We ran HSE06 hybrid DFT on Zr6PdBi2 in P31m and found that its near-Fermi-level density of states (DOS, window half-width ≈ 0.4 eV) is 0.528 states/eV per atom.

We ran DFT (PBEsol) on a neutral Cu vacancy in Pd5Au2Cu in I4/mmm (32-atom cell) and found that its near-Fermi-level density of states (DOS, window half-width ≈ 0.4 eV) is 1.150 states/eV per atom.

We ran r2SCAN meta-GGA on Ni3InN in Pm-3m and found that its near-Fermi-level density of states (DOS, window half-width ≈ 0.4 eV) is 0.402 states/eV per atom.

When Fe3Pt4Cu in P4/mmm is calculated with HSE06 hybrid DFT, the near-Fermi-level density of states (DOS, window half-width ≈ 0.4 eV) is 0.427 states/eV per atom, the spin polarisation of the electronic states near the Fermi level is -47.81 % and the maximum spin magnetic moment on a single atom is 3.546 μ_B.

When a substitutional indium impurity at the gold site in YAuBi2 in C2/m (1 of 8 replaced) is calculated with DFT-LDA, the near-Fermi-level density of states (DOS, window half-width ≈ 0.4 eV) is 0.382 states/eV per atom.

When a neutral zinc-on-scandium antisite in B2 ScZn in Pm-3m (32-atom simulation cell) is calculated with r2SCAN meta-GGA, the near-Fermi-level density of states (DOS, window half-width ≈ 0.4 eV) is 0.714 states/eV per atom.

When a substitutional aluminum impurity at the arsenic site in Ag3AsO4 in P-43n (1 of 4 replaced) is calculated with HSE06 hybrid DFT, the near-Fermi-level density of states (DOS, window half-width ≈ 0.4 eV) is 0.315 states/eV per atom.

We ran r2SCAN meta-GGA on a substitutional nickel impurity at the palladium site in Sr2PdAuIn4 in Amm2 (1 of 4 replaced) and found that its near-Fermi-level density of states (DOS, window half-width ≈ 0.4 eV) is 0.394 states/eV per atom.

When a substitutional silicon impurity at the aluminum site (next to 6 Al, 2 Cu and 4 W) in W2RuCuAl4 in Pmm2 (1 of 16 replaced) is calculated with r2SCAN+SOC, the near-Fermi-level density of states (DOS, window half-width ≈ 0.4 eV) is 0.450 states/eV per atom.

When a substitutional magnesium impurity at the cobalt site in L21 NbCo2Al (dopant: Mg, 12.5%) is calculated with DFT (PBEsol), the near-Fermi-level density of states (DOS, window half-width ≈ 0.4 eV) is 0.566 states/eV per atom, the spin polarisation of the electronic states near the Fermi level is -11.50 %, the total spin magnetic moment of the cell is 6.213 μ_B and the maximum spin magnetic moment on a single atom is 1.087 μ_B.

When a substitutional copper impurity at the cobalt site in TiFeCo4 in F-43m (1 of 16 replaced) is calculated with r2SCAN meta-GGA (remark: doubtful), the near-Fermi-level density of states (DOS, window half-width ≈ 0.4 eV) is 0.960 states/eV per atom, the spin polarisation of the electronic states near the Fermi level is -54.35 %, the total spin magnetic moment of the cell is 32.35 μ_B and the maximum spin magnetic moment on a single atom is 3.104 μ_B.

When a substitutional palladium impurity at the copper site (site 1 of 2) in luzonite Cu3AsS4 (1 of 15 replaced) is calculated with r2SCAN meta-GGA, the near-Fermi-level density of states (DOS, window half-width ≈ 0.4 eV) is 0.257 states/eV per atom.

When VBr2I in Cmcm is calculated with DFT-LDA, the near-Fermi-level density of states (DOS, window half-width ≈ 0.4 eV) is 0.675 states/eV per atom, the spin polarisation of the electronic states near the Fermi level is 84.86 % and the maximum spin magnetic moment on a single atom is 2.066 μ_B.

When a neutral scandium vacancy in MgScNb2N4 in P2/m (32-atom simulation cell) is calculated with HSE06 hybrid DFT, the near-Fermi-level density of states (DOS, window half-width ≈ 0.4 eV) is 0.243 states/eV per atom.

We ran SOGGA on a substitutional yttrium impurity at the scandium site (site 3 of 3) in Sc5ZrRu6 in C2/m (1 of 10 replaced) and found that its near-Fermi-level density of states (DOS, window half-width ≈ 0.4 eV) is 0.863 states/eV per atom.

We ran DFT (PBEsol) on Ti2Pd2Au2InAl in P-4m2 and found that its near-Fermi-level density of states (DOS, window half-width ≈ 0.4 eV) is 0.601 states/eV per atom.